Computed values

At the GGA-PBE level, Cu2SnS3 in Cm (Imm2 order) shows a relative energy vs. Cc ordering of -0.459 meV per atom.